First-principles data

Within vdW-DF-cx, the (100) IrCuAl4 surface (I422) (slab thickness = 9.1 Å) is found to have a density of states within about 0.2 eV of the Fermi energy of 0.377 states/eV per atom.
Within DFT-PBE, the (110) surface of BaSi2 (I41/amd) (5.0 Å film) is found to have a density of states within about 0.2 eV of the Fermi energy of 0.339 states/eV per atom.
FeIr3 (Pm-3m) was studied in revPBE (remark: doubtful), where its density of states within about 0.2 eV of the Fermi energy equals 1.105 states/eV per atom and its Fermi-surface average of v_F equals 5.188 10⁵ m/s.
The (001) surface of tetragonal WSi2 (I4/mmm) (7.8 Å film) was studied in DFT-PBE, where its density of states within about 0.2 eV of the Fermi energy equals 0.572 states/eV per atom.
The (001) surface of BaPtAs (P213) (13.6 Å film) was studied in DFT-PBE, where its density of states within about 0.2 eV of the Fermi energy equals 0.453 states/eV per atom.
Within DFT-PBEsol, the (110) D03 TaW3 surface (slab thickness = 9.0 Å) is found to have a density of states within about 0.2 eV of the Fermi energy of 0.728 states/eV per atom.
A two-dimensional crystal of YBr (P-3m1) (1 monolayer) was studied in r2SCAN+D3(BJ), where its density of states within about 0.2 eV of the Fermi energy equals 1.379 states/eV per atom.
Within DFT-PBEsol, AgCu2Sn2 (C2/m) is found to have a density of states within about 0.2 eV of the Fermi energy of 0.334 states/eV per atom.
Within PW91, the (110) surface of TiMoSi4 (F222) (8.2 Å film) is found to have a density of states within about 0.2 eV of the Fermi energy of 0.515 states/eV per atom.
Within DFT-PBEsol, TiAl2 (Cmmm) is found to have a density of states within about 0.2 eV of the Fermi energy of 0.444 states/eV per atom.
Within DFT-PBEsol, the (11-20) NbVC surface (P3m1) (slab thickness = 6.0 Å) is found to have a density of states within about 0.2 eV of the Fermi energy of 0.979 states/eV per atom.
A sheet of NbSSe (R3m) (4 layers) was studied in DFT (LDA), where its density of states within about 0.2 eV of the Fermi energy equals 0.901 states/eV per atom.